{"compound": "α-cristobalite SiO2(101) with a single-silanol density of 4.9 nm⁻²", "system": "band of the O-H stretch of hydrogen-bonded OH bonded to Si (mixed with the O-H stretch of weakly hydrogen-bonded OH bonded to Hf and Si; the lower in wavenumber of 2 such; one mode per cell) at the reacting site after the step O-HfCl3* + HCOOH → O-HfCl2(O2CH)* + HCl (earlier: HfCl4 binds at O-H and loses Cl as HCl), 1.6 nm² supercell", "method": "r²SCAN+rVV10", "remark": "the product may have lower forms", "avg. bond length (stretching bonds) [Å]": 0.971, "Cartesian force constant of the bonded pair projected onto the bond axis [eV/Å²]": 44.6, "relative weight of the specified vibration in the band [%]": 60, "H···O hydrogen-bond length [Å]": 1.82}
{"compound": "hydroxylated monoclinic HfO2(-111) slab carrying 2.3 bridging and 2.3 terminal OH groups per square nanometer", "system": "band of the Mo-Cl stretch of Cl bonded to Mo (mixed with the Hf-O stretch of O bonded to Hf and Mo; one mode per cell) at the reacting site before the step O-H* + O-MoO2Cl* → (O)2MoO2* + HCl (earlier: MoO2Cl2 binds at O-H and loses Cl as HCl), 1.3 nm² supercell", "method": "DFT-PBEsol", "remark": "other bonds also changed, which the equation doesn't show", "avg. bond length (stretching bonds) [Å]": 2.262}